Calculated properties

When a sheet of YInI6 in C2 (1 layer) is calculated with HSE06+D3, the mean nearest-neighbor separation is 2.946 angstrom, the z_max − z_min of the atomic positions is 3.450 angstrom and the lattice constant a is 7.490 angstrom.